First-principles data

PBE0 run on 3C-SiC in F-43m, P substituting for C, 1 in 16 (remark: doubtful) finished: net spin magnetization integrated over the cell = 0.250 Bohr magnetons, highest spin moment of any atom = 0.004 Bohr magnetons
PBEsol run on Na2Ag3Cl5 in C2/m, (010) surface, 5.9 Å film finished: electron affinity = 3.40 eV
HSE06@PBE run on Janus SnSSe in P3m1, no. 156, atomically thin sheet, 3 monolayers (remark: doubtful) finished: electron affinity = 5.56 eV
PBEsol run on Hf₃S₄Se₂, Zr_Hf (next to 5 S and 1 Se) in a sheet, 1 out of 9 finished: ionization energy = 5.82 eV
PBE run on Ta₃CN₂ in Amm2, no. 38, (010) slab, 9.2 Å thick film finished: work function = 4.10 eV
PBE run on Li₂CaSi in P4/mmm, no. 123, (110) slab, 7.5 Å thick film finished: work function = 3.11 eV
PBEsol run on zinc blende boron nitride, (110) slab, 7.6 Å thick film finished: surface formation energy = 3.19 J/m^2
SCAN run on La₄ScAlLu₂O₁₂ in Cm, no. 8 (remark: doubtful: it includes the strain energy of another functional's geometry) finished: E_f = -3.74 eV/atom
LDA run on CdIn₂SnO₆ in P3̄m1, no. 164, Hg_In, 12.5% Hg-doped (remark: doubtful: a missing or small moment may come from starting with too little spin, or none) finished: net spin magnetization integrated over the cell = 0.000 Bohr magnetons, highest spin moment of any atom = 0.000 Bohr magnetons
PET-OMat-S (machine-learned potential) run on FeSbAs in Pmn2₁, no. 31, neutral V_Fe, 24-atom supercell, referenced to the pure elements finished: formation energy E_f = 1.42 eV
PET-OMAD-S (machine-learned potential) run on reidite (ZrSiO4) in I41/a, (001) surface, 10.5 Å film finished: surface formation energy = 1.05 J/m^2
PBEsol run on tantalum(IV) selenide, Cl_Se in a sheet, 7.14% Cl-doped finished: DOS near EF (about ±0.4 eV) = 0.604 states/eV per atom